Calculated properties

NiSi [No. 62], bound C–vacancy pair, with the vacancy on the Ni site,, C adjacent to 4 Si and 1 Ni | PBEsol on rescaled r²SCAN geometries (remark: not checked against measurements) | Eb of interstitial C to the vacancy (no ZPE, Eb > 0 for attraction): 1.71 eV | energy released when the vacancy captures an interstitial C atom (positive if exothermic, with r²SCAN zero-point correction): 1.71 eV